First-principles data

| Formula | Symmetry | Functional | Electrons per atom (filled shells, Sc 3d) | Band centre from the Fermi level (filled shells, Sc 3d) [eV] | Electrons per atom (filled shells, Se 4p) | Band centre from the Fermi level (filled shells, Se 4p) [eV] |
|---|---|---|---|---|---|---|
| ScSe | P6_3/mmc | r²SCAN | 2.0 | -3.03 | 4.7 | -5.10 |